1. cubic yttrium(III) oxide, N-Si pair (N(O)–Si(Y)), charge -2, on the Y site with 6 O at 2.25 to 2.33 Å, atom: Y with 5 O at 2.24 to 2.38 Å, 1 N at 2.40 Å and 1 Si at 2.89 Å, 2.4 Å from the defect: PBEsol ΔSCF on r2SCAN geometries (remark: such values missed their lab check, which had only other elements) Y 3d core-level shift relative to the same site in the perfect crystal -1.05 eV, Y 3d XPS chemical shift vs. the mean of all yttrium sites in the defect-free crystal -1.07 eV